{"formula": "(001) Ba2Be2ZrO6 surface", "sg": "C2/m", "xc": "the study of adsorption in HSE06 (starting from r2SCAN's structures)", "adsorption energy of F by HSE06 [eV]": 1.25}
{"formula": "(001) BaAl2ThO6 surface", "sg": "P-1", "xc": "the study of adsorption in HSE06 (starting from r2SCAN's structures)", "adsorption energy of F by HSE06 [eV]": 2.36}
{"formula": "(001) BaAl2HfO6 surface", "sg": "P-1", "case": "slab: large", "xc": "the study of adsorption in HSE06 (starting from r2SCAN's structures)", "adsorption energy of F by HSE06 [eV]": 2.40}
{"formula": "(100) ScGaO3 surface", "sg": "C2/m", "xc": "the study of adsorption in HSE06 (starting from r2SCAN's structures)", "adsorption energy of F by HSE06 [eV]": 2.32}
{"formula": "(100) Cd2Zr3O8 surface", "sg": "C2/m", "xc": "the study of adsorption in HSE06 (starting from r2SCAN's structures)", "adsorption energy of F by HSE06 [eV]": 2.55}
{"formula": "ZnZrO3", "sg": "R-3", "case": "(0001) surface, slab: large", "xc": "the study of adsorption in HSE06 (starting from r2SCAN's structures)", "adsorption energy of F by HSE06 [eV]": 2.48}
{"formula": "(100) SrCdHf2O6 surface", "sg": "P4_2/nmc", "xc": "the study of adsorption in HSE06 (starting from r2SCAN's structures)", "adsorption energy of F by HSE06 [eV]": 0.37}